At the r²SCAN with spin-orbit coupling level, ZrSnTe (P4/nmm) shows a band gap by r2SCAN with spin-orbit coupling of 0.00 eV and a topological band gap by r2SCAN of 0.00 eV.